DFT (r2SCAN) run on Bi3Fe2CoO9 in #12 finished: magnetic moment = 0.00 μB/atom
AM05 run on TaCrRu2N4 in P3m1 (remark: doubtful: differences from other cells or methods may come from unequal k-meshes, smearings or other settings) finished: magnetic moment = 0.17 μB/atom
DFT (LDA) run on FeCoB2 in I-4m2, -0.75% biaxial strain in the (001) plane finished: magnetic moment = 0.37 μB/atom
WC run on B2 CoFe in #221 finished: magnetic moment = 2.26 μB/atom [observed: saturation moment per atom = 2.42 μB (ordered alloy)]
DFT-PBE run on Ru3Cu2 in #164 finished: magnetic moment = 0.19 μB/atom
DFT-PBE run on Zr3Mo4Mn6B in P63/mmc finished: magnetic moment = 0.94 μB/atom
DFT (r2SCAN) run on TiCo2Al in #123 finished: magnetic moment = 0.25 μB/atom [observed: TiCo2Al (Fm-3m): saturation moment per atom = 0.177 μB (at 4.2 or 5 K)]
WC run on CoCu3 in #166, -1.5% (11-20) biaxial strain finished: magnetic moment = 0.36 μB/atom
DFT (r2SCAN) run on MoCo2 in #227 finished: magnetic moment = 1.32 μB/atom
DFT (r2SCAN) run on manganese ditelluride (MnTe2) in #194 finished: magnetic moment = 1.01 μB/atom
LDA (VWN) run on Co5Pt2Cu in #156 finished: magnetic moment = 1.09 μB/atom
DFT (LDA) run on Co3Ag in #187 finished: magnetic moment = 1.16 μB/atom
DFT (r2SCAN) run on Na2Fe2Ge2O7 in #40 finished: magnetic moment = 0.00 μB/atom
DFT (LDA) run on V3P2Se3 in P-62m finished: magnetic moment = 0.26 μB/atom
DFT-PBE run on Ta2VO6 in #65 finished: magnetic moment = 0.28 μB/atom
DFT (LDA) run on rutile vanadium(IV) oxide, (110) plane strained biaxially by +2.4%, remaining dimensions unchanged finished: magnetic moment = 0.33 μB/atom